Task: estimate the r²SCAN result for TiAgAl₂ in #123.
Answer: lattice constant a 2.883 Å, lattice constant c 7.745 Å, density 5.410 g/cm³ and mean distance to the nearest neighbour 2.808 Å

Q: What does r²SCAN give for NbRu₂Fe in #139?
A: The lattice constant a is 4.351 Å, the lattice constant c is 6.151 Å, the density is 10.01 g/cm³, the mean distance to the nearest neighbour is 2.664 Å and the mean distance from Fe to its 8 nearest neighbours is 2.664 Å.

Task: estimate the HSE06 result for Li₂SnO₃ in #65 (+1.2% axial strain in the [100] direction).
Answer: lattice constant a 4.197 Å, lattice constant b 9.465 Å, lattice constant c 3.126 Å, density 4.830 g/cm³, mean distance to the nearest neighbour 1.983 Å and shortest distance from O to its first shell of neighbours 1.935 Å
Measurements on unstrained Li2SnO3 (β, C2/c) find a density of 4.98 g/cm³ (single crystal, X-ray density, X-ray diffraction).

Task: estimate the HSE06 result for Ca₂BiBr in #166 (+2% axial strain in the [0001] direction).
Answer: lattice constant a 4.622 Å, lattice constant c 21.95 Å, density 4.527 g/cm³, mean distance to the nearest neighbour 3.180 Å, shortest distance from Bi to its first shell of neighbours 3.120 Å and longest distance from Bi to its first shell of neighbours 3.120 Å

Q: What does r²SCAN give for TiPd₂ in #139?
A: The lattice constant a is 3.247 Å, the lattice constant c is 8.668 Å, the density is 9.476 g/cm³ and the mean distance to the nearest neighbour is 2.670 Å.
As measured, it has a = 3.24, c = 8.48 Å (MoSi2 type).

Task: estimate the r2SCAN+D3(BJ) result for TiSn₂S₃Se₃ in #146.
Answer: lattice constant a 6.399 Å, lattice constant c 18.08 Å, density 4.806 g/cm³ and mean distance to the nearest neighbour 2.524 Å

Task: estimate the r²SCAN result for RbTaF₆ in #225.
Answer: lattice constant a 9.438 Å, density 3.005 g/cm³, mean distance to the nearest neighbour 2.020 Å, shortest distance from Ta to its first shell of neighbours 1.907 Å and longest distance from Ta to its first shell of neighbours 1.907 Å

Q: What does r2SCAN+rVV10 give for ScSnSbTe₄ in #160 (-2% axial strain in the [0001] direction)?
A: The lattice constant a is 4.291 Å, the lattice constant c is 40.89 Å, the density is 6.079 g/cm³, the mean distance to the nearest neighbour is 2.974 Å, the shortest distance from Sc to its first shell of neighbours is 2.886 Å and the longest distance from Sc to its first shell of neighbours is 3.030 Å.